DFT results

an O vacancy with added 2 H near the interface of Al2O3 on GaN(0001), 2.7 Å into the amorphous Al2O3 from interface 1, the Ga face, (0001), of GaN against Al2O3 by TASK (remark: one site in one model; one charge is only metastable; the same calculation in HSE06 missed its lab check) => E(+2/+1) − EV, with EV of GaN 3.82 eV, E(+1/0) − EV, with EV of GaN -0.49 eV
near-interface O vacancy in SiO₂/GaN(11̄00), 5.4 Å into the amorphous SiO2 from interface 1, at a site bonded to 2 Si by r²SCAN (remark: one site in one model; one charge is only metastable; the same calculation in HSE06 missed its lab check) => E(+1/0) − EV, with EV of GaN -0.32 eV
interstitial O near the interface of Al2SiO5 on GaN(0001), 3.1 Å into the amorphous Al2SiO5 from interface 2, the N face, (000-1), of GaN against Al2SiO5, bonded to 1 Al + 1 O at charge +1, bonded to 1 Al + 1 Si at charge -2 by r²SCAN (remark: one site in one model; a metastable level in HSE06; includes a wider rearrangement of the stack; the defect moves or rebonds away from this site; the same calculation in HSE06 missed its lab check) => E(-1/-2) − EV, with EV of GaN 0.99 eV
vacant N site near the interface of Si₃N₄ on both polar faces of GaN, 3.4 Å into the amorphous Si3N4 from interface 1, the Ga face, (0001), of GaN against Si3N4 by TASK (remark: one site in one model; the same calculation in HSE06 missed its lab check) => E(+1/0) − EV, with EV of GaN 2.40 eV, E(0/-1) − EV, with EV of GaN 2.88 eV